HSE06 on r²SCAN geometries run on a-InGaZnO4 cooled at a rate of 270 × 10¹² K/s, O atom (bonded to 3 In and 1 Zn at 1.95 to 2.24 Å), defect-free, quenched sample 3 (remark: such values missed their lab check; a learned potential made the glass) finished: oxygen-17 quadrupolar coupling C_Q = 1.80 MHz